DFT results

TaNbSe₂S₂I₄, 2D slab by PBE => electron affinity 3.61 eV
germanium monosulfide (GeS), 2D slab, constrained to the GeSe lattice by rev-vdW-DF2 => electron affinity 3.71 eV
gallium selenide (GaSe), 2D slab, +4% in-plane biaxial strain by r²SCAN => electron affinity 4.36 eV
ordered GaTe₀.₅Se₀.₅, 2D slab by PBE (remark: doubtful) => electron affinity 4.35 eV
InGaSe2, sheet, -1.5% biaxial strain in its plane by PBE (remark: doubtful) => electron affinity 4.37 eV
lead chloride (PbCl₂), 2D slab, uniaxial ε = +1% along the shortest lattice translation by PBE => electron affinity 4.46 eV
ordered SnS₁.₅Se₀.₅, 2D slab by PBE (remark: doubtful) => electron affinity 5.39 eV
cobalt chloride (CoCl₂), 2D slab by HSE06 => electron affinity 3.90 eV
antimony selenide (Sb₂Se₃), 2D slab by PBE+D3(BJ) => electron affinity 4.88 eV
Mg₂SnBr₆, 2D slab by LDA+U => electron affinity 3.83 eV
PbTiBr₆, 2D slab, uniaxial ε = +3.2% along the shortest lattice translation by PBEsol => electron affinity 5.25 eV
CuBr, sheet by rSCAN => electron affinity 3.46 eV
boron nitride (BN), 2D slab, +0.75% in-plane biaxial strain by PBE => electron affinity 1.25 eV
MoSSe, 2D slab by r²SCAN (remark: doubtful) => electron affinity 3.90 eV
gallium telluride (GaTe), 2D slab by PBE+D3(BJ) => electron affinity 3.79 eV
SnSSe, 2D slab by r²SCAN (remark: doubtful) => electron affinity 5.06 eV